Calculations on the Al primary knock-on atom (PKA) in cubic AlAs (aluminium arsenide) (F-43m) (one 9.95 eV recoil event along [0.34 0.92 -1] in a 144-atom cell at 0 K, 4-fold coordinated by As, launched 49° from the vector to a bonded neighbour, initial line of flight passing 1.0 Å from the Al atom 3.9 Å ahead) with r2SCAN molecular dynamics yield a residual Al vacancy count of 1, a residual As vacancy count of 0.00, a residual misplaced atom count (interstitial, shifted or anti-site) of 1, a number of atoms relocated to another lattice site of their own species of 0.00 and a final PKA displacement of 4.8 Å.